Computed values

| Compound | Space group | Case | Functional | Remark | Result |
|---|---|---|---|---|---|
| solid Y(C12H22NO2)3 (C12H22NO2 has SMILES CCC(C=C([O-])C(C)(C)C)=NCCOC) | - | P21/c molecular solid, 4 f.u. in each primitive cell, hypothetical packing borrowed from the analogous erbium compound | rev-vdW-DF2 | this method missed its lab check on differences between like compounds; this functional's sublimation energies depend on the pseudopotentials | static sublimation energy without vibrational contributions 191.6 kJ/mol; sublimation enthalpy at 298 K from the static energy with a −2RT correction 186.7 kJ/mol; negative of the intermolecular lattice energy 205.3 kJ/mol; ΔE_relax (isolated molecule, crystal geometry → optimized geometry) -13.7 kJ/mol |
| clean (2×1)-reconstructed Si0.75Ge0.25(001) under −1.0% epitaxial strain, matched to Si | - | reaction Pb (adatom) + Si (top layer) → Pb (top layer) + Si (adatom) (an adatom's exchange into the top layer), lateral cell area of 2.36 nm² | transition-state theory on RPBE//r²SCAN+rVV10 | not checked against measurements; a structure isn't fully relaxed; one random arrangement of the alloy | log k (base 10, s⁻¹), 400 °C 3.2; log k (base 10, s⁻¹), 600 °C 5.5; log k (base 10, s⁻¹), 800 °C 6.9; log k (base 10, s⁻¹), 1000 °C 7.8 |
| SiHCl3(ad) → SiCl3(ad) + H(ad) on Co/Si-terminated CoSi(100) precovered with CH2CHCH2 at 3.4 × 10¹⁴ cm⁻² | - | lateral cell area: 1.17 nm² | RPBE//rev-vdW-DF2 | the layer rearranges into a higher form than its reference, and a lower one may exist; the reactant is unbound in this method, so this means little | intrinsic activation energy of the surface step, from the adsorbed reactant 0.12 eV |
| carbon substituting for oxygen near the interface of amorphous HfO2 on amorphous InGaZnO4 | - | 1.0 Å from interface 2 on the amorphous InGaZnO4 side | HSE | one site in one model; one charge is only metastable; the glass itself may hold the carrier; this method missed its lab check | +4/-2 trap level above the valence band edge of amorphous InGaZnO4 3.32 eV; 0/-1 trap level above the valence band edge of amorphous InGaZnO4 3.43 eV; -1/-2 trap level above the valence band edge of amorphous InGaZnO4 3.11 eV |
| vapor-phase ligand metathesis of ZrF4 with SiH2Cl2 giving ZrHF3 and SiHCl2F | - | - | ωB97X-D3(BJ) | - | length of the newly formed Zr–H bond in the first product 1.85 Å; Zr–H Mayer bond order in the first product (new bond) 0.97; q_Zr (Hirshfeld, product 1) 0.95 e; Si–F internuclear separation for the new bond in the second-listed product 1.59 Å; Mayer bond order between the newly bonded Si and F atoms in the second product 1.15; Hirshfeld partial charge q(Si) in the second product 0.43 e |
| cubic BN | - | missing N atom complexed with a H interstitial, charge +1, spin 1/2, about C3v symmetry, nucleus: B with 4 N at 1.55 to 1.59 Å, 4.3 Å from the atom with the most spin, mean of 3 alike | PBEsol on HSE06 geometries | - | a_iso(¹¹B) 6.50 MHz; ¹¹B anisotropic hyperfine constant b (A∥ = a + 2b) 0.90 MHz; e²qQ/h for ¹¹B 0.47 MHz; ∫(ρ↑ − ρ↓) dV over the atom's Voronoi cell 0.009 electrons |
| HfZrO4 | Pc, No. 7 | substitutional Ta impurity at the Hf site complexed with a H interstitial, total magnetic moment 0 μB for q = +2 and 1 μB for q = +1 | HISS | one charge is never the lowest (negative U); the pair isn't bound at some charges; this method missed its lab check | ε(2+/+) − Ev 4.97 eV; Ec − ε(2+/+) 1.52 eV |
| amorphous In-Ga oxide (In:Ga = 1:5) | - | Ga atom (bonded to 5 O; to 4 O without the defect; 2.83 Å from the defect) at interstitial H (charge +1; as a hydroxyl; nearest metals Ga at 2.5 Å, Ga at 2.6 Å, In at 2.8 Å, Ga at 2.8 Å and Ga at 2.8 Å) | r²SCAN | not checked against measurements; a learned potential made the glass; includes a lasting rearrangement of the glass; without the cell's charged background, about 0.2 eV higher per unit of positive charge; with the core hole its sign may differ | initial-state chemical shift of the Ga 1s binding energy from its mean in the defect-free film 0.45 eV; initial-state Ga 1s core-level binding energy shift relative to the same atom in the defect-free structure 0.08 eV |
| amorphous mixed oxide of indium, gallium and zinc in the atomic proportions 1:4:1 | - | O atom (bonded to 3 Ga at 1.86 to 1.88 Å), sample 3, generated by quenching, no defect introduced | r²SCAN with semicore states | such values missed their lab check; a learned potential made the glass | ¹⁷O QCC (C_Q) 5.16 MHz |
| C diffusing inward at the Si-terminated C49-TiSi2(021) surface | - | axes a < c < b, 1.2 C atoms/nm², from its most stable site on the surface to that up to 2.37 Å deep | r²SCAN+rVV10 on rescaled rev-vdW-DF2 geometries | not checked against measurements; the real surface would probably be partly covered by its own adatoms | ZPE-uncorrected overall barrier 1.79 eV |
| rutile SnO2 | - | substitutional C impurity at the O site, net spin moment: 1 μB for charge +5, 0 μB for charge +4, metastable defect configuration for charge +5 | DD-r²SCAN | it has rearranged away from the named sites; one charge is never the lowest (negative U); the same atoms are lower as another defect; a lower electronic state was found; an unsure charge correction; such values missed their lab check | Franck–Condon shift dFC in charge state +5, from the geometry of charge state +4 1.88 eV; Huang–Rhys factor on the q = +5 potential energy surface, starting from the q = +4 structure 68; effective phonon frequency ħΩ for charge state +5 in the +5/+4 configuration coordinate diagram 25 meV; Franck–Condon shift dFC in charge state +4, from the geometry of charge state +5 1.50 eV; Huang–Rhys factor on the q = +4 potential energy surface, starting from the q = +5 structure 42; effective phonon frequency ħΩ for charge state +4 in the +5/+4 configuration coordinate diagram 32 meV |
| amorphous mixed oxide of indium, gallium and zinc in the atomic proportions 2:3:1 | - | O atom (bonded to 1 In and 2 Ga; 3.02 Å from the defect) at an O vacancy holding two H (charge +2; as one H on metal and a hydroxyl; the missing O was bonded to 1 In and 2 Ga; nearest metals Ga at 1.8 Å, In at 2.2 Å, Ga at 2.5 Å, Ga at 3.4 Å and Ga at 3.8 Å) | r²SCAN | such values missed their lab check; a learned potential made the glass | ¹⁷O QCC (C_Q) 5.96 MHz; electric-field-gradient (EFG) asymmetry η 0.53 |